Computed values

the lithium barium sulfide Li2BaS2 in I4/mmm was studied in DFT-r2SCAN, where its distance to the convex hull equals 26 meV/atom, its cohesive energy (E_coh) equals 4.07 eV/atom and its volumetric mass density equals 3.52 g cm⁻³.
Within DFT-r2SCAN, Ag3RuI2F6 in C2/m is found to have a distance to the convex hull of 0.0 meV/atom, a cohesive energy (E_coh) of 3.23 eV/atom, a volumetric mass density of 5.39 g cm⁻³ and an E_form (SOC) of -1.337 eV/atom.
Within DFT-r2SCAN, Na2PdPtO4 in P2/m is found to have a distance to the convex hull of 32 meV/atom, a cohesive energy (E_coh) of 4.04 eV/atom, a volumetric mass density of 7.13 g cm⁻³ and an E_form (SOC) of -1.138 eV/atom.
Within r2SCAN+rVV10, ordered Rb0.2K0.8I in I4/mmm is found to have a distance to the convex hull of 3 meV/atom, a cohesive energy (E_coh) of 2.87 eV/atom, a volumetric mass density of 3.29 g cm⁻³ and an E_form (SOC) of -1.679 eV/atom.